DFT results

* C14H14S2 in P21: r2SCAN+rVV10 ⟨q_Bader⟩(C) -0.05 e, ⟨q_Bader⟩(H) 0.04 e, ⟨q_Bader⟩(S) 0.04 e
* CaLa3Rh in Pm-3m: r²SCAN ⟨q_Bader⟩(Ca) 0.65 e, ⟨q_Bader⟩(La) 0.47 e, ⟨q_Bader⟩(Rh) -2.06 e
* Na2PbInCl5 in Cmc21: r2SCAN+rVV10 ⟨q_Bader⟩(Na) 0.89 e, ⟨q_Bader⟩(Pb) 1.31 e, ⟨q_Bader⟩(In) 0.77 e, ⟨q_Bader⟩(Cl) -0.77 e
* RbK2LiH4 in Cmcm: r²SCAN ⟨q_Bader⟩(Rb) 0.79 e, ⟨q_Bader⟩(K) 0.78 e, ⟨q_Bader⟩(Li) 0.87 e, ⟨q_Bader⟩(H) -0.80 e
* V8Os in I4/mmm: r²SCAN ⟨q_Bader⟩(V) 0.23 e, ⟨q_Bader⟩(Os) -1.84 e
* MgCdTe2 in Amm2: r2SCAN+rVV10 ⟨q_Bader⟩(Mg) 1.61 e, ⟨q_Bader⟩(Cd) 0.54 e, ⟨q_Bader⟩(Te) -1.08 e
* SrAlGe3 in I4mm: r²SCAN ⟨q_Bader⟩(Sr) 1.42 e, ⟨q_Bader⟩(Al) 1.44 e, ⟨q_Bader⟩(Ge) -0.95 e
* NiMn3Cr2(PO4)6 in P1: r2SCAN+U ⟨q_Bader⟩(Ni) 1.47 e, ⟨q_Bader⟩(Mn) 2.01 e, ⟨q_Bader⟩(Cr) 2.00 e, ⟨q_Bader⟩(P) 3.89 e, ⟨q_Bader⟩(O) -1.45 e